Computed values

Crystal, System, Method, Remark, Bond length d(Rh-H) [Å], Minimum Rh–Rh bond length [Å], Length of the longest rhodium–rhodium bond [Å], Rh–Si bond length to the adsorbate [Å]
Rh(111) (clean surface), "surface Rh atom (bonded to H and 9 Rh, and to Si of the adsorbate; 0.1 Å above the adsorbate-free surface's top heavy atom; one of 3 alike) beside reacted SiH4 (split into SiH (on Rh) and 3 × H (on Rh)), coverage 1.01 per nm²", r2SCAN+rVV10, other products may be lower, 1.78, 2.67, 2.76, 2.28